DFT results

Calculations on MgCdZnO3 (Imm2, #44) with MACE-MPA-0 (machine-learned potential) yield a G_Hill of 31.25 GPa, an E_VRH of 85.27 GPa, a Poisson's ratio (Voigt–Reuss–Hill average) of 0.364, a vL (polycrystal) of 5.388 km/s, a polycrystalline transverse sound velocity of 2.488 km/s and an elastic-constant Debye temperature TD of 348.6 K.
Calculations on Ga6PAs5 (P3m1, #156) with GFN1-xTB (tight binding) (remark: without LO-TO splitting) yield a top zone-centre optical mode of 316 cm⁻¹.
Calculations on ordered ScTa0.5Nb0.5O4 (P2, #3) with DFT-r2SCAN yield a ΔEf of -3.5 eV per atom.
Calculations on Zn2Au2O5 (P-3m1, #164) (at the lattice parameters of Cd2Au2O5) with PBE+D3(BJ) yield a calculated band gap Eg of 0.0 eV.
With DFT-PBE, we obtain for SrCaFe2O6 (P4/mmm) (+1.5% biaxial strain in the (100) plane) a DOS within ~0.2 eV of EF of 0.221 states/eV per atom, a near-EF spin polarization of -28.69 %, a maximum local spin moment of 2.913 Bohr magnetons and a half-trace of the in-plane stress tensor (compression negative) of 3.583 GPa.
With DFT-PBE, we obtain for ordered Zr0.5Ti2.5N2O3 (Cm, #8) (+1% (001) biaxial strain) a lattice parameter a of 10.12 Å, a b-axis length of 3.926 Å, a cell parameter along the c axis of 9.921 Å, a mass density of 4.066 g/cm3, an average nearest-neighbor distance of 1.979 Å and a shortest Zr–neighbor distance in the first coordination shell of 2.026 Å.
Calculations on CdHgZn2Se4 (P3m1) (+1% biaxial strain in the (11-20) plane) with DFT-PBE yield a strain energy Es of 1.200 meV per atom and a half-trace of the in-plane stress tensor (compression negative) of 0.781 GPa.
Calculations on TiWRh3Co3 (P-4m2, #115) with SevenNet-0 (machine-learned potential) yield a lowest zone-centre optic mode frequency (negative when imaginary) of 80.92 cm⁻¹.
Calculations on Ga2AsSb (P3m1) with PBE+D3 yield a ΔEf of -0.2 eV per atom.
Calculations on MoRu3 (Pm-3m, #221) with PET-OMat-S (machine-learned potential) yield a K0 of 283 GPa.
Calculations on Co3Ag (Pmmm, #47) (at the lattice parameters of Co3Pd) with PW91 yield a DOS within ~0.2 eV of EF of 1.029 states/eV per atom, a mean Fermi velocity ⟨vF⟩ of 2.957 10⁵ m/s, a near-EF spin polarization of -72.39 % and a maximum local spin moment of 1.679 Bohr magnetons.
With DFT-PBE, we obtain for CrHfF6 (Fm-3m) a DOS within ~0.2 eV of EF of 0.550 states/eV per atom, a near-EF spin polarization of 100 % and a maximum local spin moment of 3.235 Bohr magnetons.